r²SCAN run on Ca2La4Co3Ni intermetallic (space group Cm, No. 8) finished: E_f = 0.0 eV atom⁻¹
GGA-PBEsol run on YInOSe2 (space group P4/nmm) finished: E_f = -1.8 eV atom⁻¹
OFR2 run on Si5Ge3 (space group P-43m, No. 215) (remark: doubtful: it includes the strain energy of another functional's geometry) finished: E_f = 0.0 eV atom⁻¹
HSE06 run on scandium nickel boride (ScNi2B2) (space group C2/c, No. 15) (remark: doubtful: it includes the strain energy of another functional's geometry) finished: E_f = -0.6 eV atom⁻¹
GGA-PBEsol run on hafnium tantalum carbide (HfTa3C4) (space group Cmmm, No. 65) finished: E_f = -0.8 eV atom⁻¹
HSE06 run on antiperovskite Co3CuN finished: E_f = 0.0 eV atom⁻¹
GGA-PBEsol run on TaRh3Zn2 intermetallic (space group P4/mmm, No. 123) finished: E_f = -0.5 eV atom⁻¹
HSE06 run on Ru2GeSn (space group P4/mmm, No. 123) finished: E_f = -0.3 eV atom⁻¹
SOGGA run on magnesium cadmium telluride (MgCdTe2) (space group Amm2, No. 38) finished: E_f = -0.5 eV atom⁻¹
r2SCAN+D3(BJ) run on potassium copper oxide (K5CuO4) (space group C2/m, No. 12) finished: E_f = -1.1 eV atom⁻¹
RPA@r2SCAN run on Ta2PtAg3 intermetallic (space group R-3m, No. 166) finished: E_f = 0.5 eV atom⁻¹
GGA-PBEsol run on MgSnO3 (space group R3c) finished: E_f = -2.2 eV atom⁻¹
N12 run on cesium rubidium copper antimonide (Cs3Rb2CuSb2) (space group R-3m, No. 166) (remark: doubtful: it includes the strain energy of another functional's geometry) finished: E_f = -0.2 eV atom⁻¹
LDA run on Mo5GeSi4 (space group P4/mmm) (remark: doubtful: it includes the strain energy of another functional's geometry) finished: E_f = -0.1 eV atom⁻¹
TM run on Ga2Si2O7 (space group C2/m, No. 12) finished: E_f = -2.4 eV atom⁻¹
r2SCAN+D3(BJ) run on Hf3SSe4Te (space group P3m1, No. 156) finished: E_f = -1.5 eV atom⁻¹
MACE-MPA-0 (machine-learned potential) run on yttrium nickel boride (YNi2B2) (space group C2/c, No. 15) finished: E_f = -0.6 eV atom⁻¹
r²SCAN run on CaLa2TiO6 (space group R-3) finished: E_f = -3.6 eV atom⁻¹
HSE06+D3(BJ) run on strontium gallium hydride (SrGa2H6) (space group R3m, No. 160) finished: E_f = 0.0 eV atom⁻¹
RPA@r2SCAN run on titanium palladium nickel silicide (TiPdNiSi) (space group F-43m, No. 216) finished: E_f = -0.5 eV atom⁻¹
MS-PBEl run on HfRu2P2 (space group I4/mmm) finished: E_f = -0.8 eV atom⁻¹
GGA-PBEsol run on NbNi2 intermetallic (space group Fd-3m, No. 227) finished: E_f = -0.2 eV atom⁻¹
PBEsol+SOC run on hafnium tin carbide (Hf3SnC) (space group Pm-3m, No. 221) (remark: doubtful: it includes the strain energy of another functional's geometry) finished: E_f = -0.5 eV atom⁻¹
r²SCAN run on MoSTe (space group C2/m, No. 12) (remark: doubtful: it includes the strain energy of another functional's geometry) finished: E_f = -0.4 eV atom⁻¹